Computed values

compound; space group; system; functional; calculated band gap [eV]; experimental value
CsMgZn3As3; Pmm2; -; DFT-HSE06; 0.96; -
ordered In0.75Ga0.25Se0.75S0.25; R3m; -; B3PW91; 1.52; -
SrNiZnGe2; I4mm; -; r2SCAN+rVV10; 0.00; -
CaAl2SnO6; R3; -; r2SCAN0+SOC; 5.43; -
ordered Sc0.75Ga0.25N; Pmmn; -; DFT-HSE06; 1.47; -
Lu2AgC; R-3m; -; HISS; 0.00; -
MgC2; P42/mnm; -; DFT-HSE06; 3.73; -
A15 V3Ge; -; sheared by +3.6% between the [001] and [110] axes; HSEsol; 0.00; unstrained V3Ge (A15, Pm-3n): band gap = 0 eV (a metal, no gap)